First-principles data

Within r²SCAN, CsNa₂AuO₂ (Pnnm) is found to have a formation energy from the elements of -1.18 eV/atom.
Within r2SCAN+U, Rb₂Fe₂O(AsO₄)₂ (Pnma) is found to have a formation energy from the elements of -1.76 eV/atom.
Ba₅Pu₂O₁₂ (P1̄) was studied in r²SCAN, where its formation energy from the elements equals -2.83 eV/atom.
Mg8Pt4B (Fd-3m) was studied in r²SCAN, where its formation energy from the elements equals -0.70 eV/atom.
Within r²SCAN, Sr3Pd4Sn7 (C2/m) is found to have a formation energy from the elements of -0.64 eV/atom.
Within r2SCAN+rVV10, C₂₀H₁₈N₂O₆ (P1̄) is found to have a formation energy from the elements of -0.26 eV/atom.
Within r2SCAN+U, MgZn6Mn12O24 (P1) is found to have a formation energy from the elements of -1.94 eV/atom.
PuRu₃B₂ (P6/mmm) was studied in r²SCAN, where its formation energy from the elements equals -0.47 eV/atom.
Within r2SCAN+U, Na₂CuMnO₄ (P2/m) is found to have a formation energy from the elements of -1.62 eV/atom.
NaIrH₂Cl₈ (C2/m) was studied in r2SCAN+rVV10, where its formation energy from the elements equals -0.85 eV/atom.
Cs4La3CeS8 (R-3m) was studied in r2SCAN+rVV10, where its formation energy from the elements equals -2.18 eV/atom.
Y₂MnIr₄P₃ (P4̄m2) was studied in r²SCAN, where its formation energy from the elements equals -1.05 eV/atom.
Within r²SCAN, Sr2Au4Zn3Si (P-4m2) is found to have a formation energy from the elements of -0.54 eV/atom.
Within r²SCAN, TaNi15Sb4 (P4/mmm) is found to have a formation energy from the elements of -0.13 eV/atom.
Within r²SCAN, ScBeB₄ (Pbam) is found to have a formation energy from the elements of -0.53 eV/atom.
AgCuPd₂F₈ (C2/m) was studied in r2SCAN+U, where its formation energy from the elements equals -1.48 eV/atom.
Within r2SCAN+rVV10, YScSb (I4/mmm) is found to have a formation energy from the elements of -1.01 eV/atom.
Within r2SCAN+U, Co₂FeF₆ (P4₂/mnm) is found to have a formation energy from the elements of -2.42 eV/atom.
Within r2SCAN+rVV10, Cs₂Ce₂MgSe₆ (C2/m) is found to have a formation energy from the elements of -1.70 eV/atom.
Cs2Ca2BiAs (P4mm) was studied in r2SCAN+rVV10, where its formation energy from the elements equals -0.99 eV/atom.
Within r²SCAN, La₃Ni₂Ga₃ (C2/m) is found to have a formation energy from the elements of -0.59 eV/atom.
FeZn₃ (P4/mmm) was studied in r²SCAN, where its formation energy from the elements equals 0.00 eV/atom.
Within r²SCAN, Pd3Ga2 (I4/mmm) is found to have a formation energy from the elements of -0.58 eV/atom.
MgZrNi₁₀ (Pmmm) was studied in r²SCAN, where its formation energy from the elements equals -0.13 eV/atom.